Simulation summary

| compound | space group | method | result |
|---|---|---|---|
| CoTaTe5 | Cmcm | r2SCAN+rVV10 | EFG Vzz (Co) -1.79 ×10²¹ V/m²; Co-site field-gradient asymmetry parameter 0.43; magnitude of e²qQ/h at the Co site 18.2 MHz; highest Co NQR frequency 3.82 MHz; EFG Vzz (Ta) 3.34 ×10²¹ V/m²; Ta-site field-gradient asymmetry parameter 0.85 |
| monoclinic NaGaH3BP2O10 | C2/c | HSE06 | calculated smallest direct band-gap energy Eg,dir 7.32 eV; calculated band gap with SOC 7.31 eV |
| hexagonal intermetallic Ba2AuZnSn2 | P-6m2 | r²SCAN | formation energy per atom -0.7 eV atom⁻¹ |
| HfAuIn2 | P4/mmm | r²SCAN | average volume of hafnium atoms by Bader partitioning 15.8 Å3; average volume of gold atoms by Bader partitioning 24.4 Å3; average volume of indium atoms by Bader partitioning 20.4 Å3 |
| Sr2GaTaO6 | C2/m | r²SCAN | magnitude of e²qQ/h at the Ga site 0.872 MHz; highest Ga NQR frequency 0.447 MHz; EFG Vzz (Ta) 1.23 ×10²¹ V/m²; Ta-site field-gradient asymmetry parameter 0.46; magnitude of e²qQ/h at the Ta site 94.4 MHz; highest Ta NQR frequency 19.8 MHz |
| rhombohedral intermetallic ScCu3 | R-3m | r²SCAN | volume-specific absorption cross-section σ_abs/V of a small sphere in H₂O (400–700 nm) 23 μm²/μm³; volume-specific absorption cross-section σ_abs/V of a small sphere in H₂O (700–1350 nm) 4.5 μm²/μm³ |
| orthorhombic hafnium iron boride Hf3FeB7 | Cmcm | r²SCAN | mean atoms-in-molecules (AIM) charge on Hf 1.69 e; mean atoms-in-molecules (AIM) charge on Fe 0.39 e; mean atoms-in-molecules (AIM) charge on B -0.78 e |
| hexagonal intermetallic Ba3PdIn3Sn2 | P-62m | r²SCAN | EFG Vzz (Ba) 5.81 ×10²¹ V/m²; Ba-site field-gradient asymmetry parameter 0.08; magnitude of e²qQ/h at the Ba site 33.2 MHz; highest Ba NQR frequency 16.6 MHz; EFG Vzz (Pd) -6.04 ×10²¹ V/m²; Pd-site field-gradient asymmetry parameter 0.00 |
| cubic ordered In0.75Ga0.25 | Fm-3m | r²SCAN | plasma frequency 9.65 eV; RMS Fermi velocity 14.2 ×10⁵ m/s; ρ·λ 7.81 ×10⁻¹⁶ Ω m² |
| tetragonal intermetallic TiCoIr2 | P4/mmm | r²SCAN | DOS at EF 0.73 per eV per atom |
| orthorhombic niobium copper silicide NbCuSi | Pnma | r²SCAN | niobium 4d occupation number per atom 4.5; occupied Nb 4d band centre relative to EF -2.71 eV; copper 3d occupation number per atom 9.6; occupied Cu 3d band centre relative to EF -4.22 eV; silicon 3p occupation number per atom 3.1; occupied Si 3p band centre relative to EF -4.13 eV |
| rhombohedral zirconium niobium nitride Zr3NbN4 | R-3m | r²SCAN | volume-specific absorption cross-section σ_abs/V of a small sphere in H₂O (400–700 nm) 52 μm²/μm³; volume-specific absorption cross-section σ_abs/V of a small sphere in H₂O (700–1350 nm) 0.98 μm²/μm³ |